First-principles data

formula & symmetry & system & method & remark & result & experiment \\
\hline
Cs₂RbScF₆ & Fm-3m & using the Cs₂RbAlF₆ cell parameters & SCAN & - & theoretical VBM–CBM gap 8.17 eV & - \\
YRhIn2 & Cmcm & +1.6% biaxial strain in the (100) plane & r2SCAN & - & lattice parameter along the a axis 4.288 Å; b 10.34 Å; unit cell dimension c 7.889 Å; mass per unit volume 8.005 g/cm3; average nearest-neighbor distance 2.812 Å; shortest Y–neighbor distance in the first coordination shell 2.960 Å & - \\
Pt₅PdSi₃ & Amm2 & - & r2SCAN & - & density of states within about 0.2 eV of the Fermi energy 0.205 states/eV per atom & - \\
HfZrPb & P4/nmm & - & WC & - & theoretical VBM–CBM gap 0.00 eV & - \\
BaIrCoB₂ & I-4m2 & - & r2SCAN & - & volume 16.5 Å3/atom & - \\
A15 V3Sn & Pm-3n & -0.5% biaxial strain in the (001) plane & HSE06 & - & wavenumber of the lowest-lying optical phonon at the Brillouin zone centre (negative if imaginary) 91.66 cm^-1 & - \\
LaCuSb & P63mc & on the lattice of LaPtSb & r2SCAN & - & density of states within about 0.2 eV of the Fermi energy 0.877 states/eV per atom; ħω_p (directional average) 3.240 eV; ħω_p,ab 3.367 eV; ħω_p,c 2.971 eV; orientation-averaged ρλ product 15.51 10⁻¹⁶ Ω m²; ab-plane ρ × λ 15.76 10⁻¹⁶ Ω m² & - \\
SrAl₂ & I4₁/amd & - & PET-MAD-S 1.6 (machine-learned potential) & - & volume 27.4 Å3/atom & - \\
PtS & P4₂/m & - & PET-MAD-S 1.6 (machine-learned potential) & without LO-TO splitting & highest Γ-point phonon frequency 439 cm^-1 & - \\
8H-SiC & P63mc & - & PET-OMat-S (machine-learned potential) & - & direction-averaged lattice contribution to the thermal conductivity at 300 K 312.3 W/(m K); lattice thermal conductivity κ⊥ (normal to c) at 300 K 356.8 W/(m K); κph ∥ c at 300 K 223.4 W/(m K); directionally averaged lattice thermal conductivity at 300 K without isotope scattering 350.3 W/(m K) & SiC (4H, P63mc): thermal conductivity 4.9 W/(cm K) (very high purity, lightly n-type); SiC (6H, P63mc): thermal conductivity 273 W/(m K) (single crystal, along c, 300 K, semi-insulating); SiC (hexagonal α, P63mc): thermal conductivity 490 W/(m K) (single crystal, in the basal plane, 298 K) \\
Fr2CdH4 & I4/mmm & +5.4% shear strain between [001] and [110] & PET-MAD-S 1.6+D3(BJ) (machine-learned potential) & doubtful: it relaxed to a cell whose proportions differ from the given one's by over 8% & wavenumber of the lowest-lying optical phonon at the Brillouin zone centre (negative if imaginary) -62.43 cm^-1 & - \\
ZnIn2TiO6 & R3 & -4.5% uniaxial strain along [0001], other dimensions held & vdW-DF-cx & - & theoretical VBM–CBM gap 2.23 eV & - \\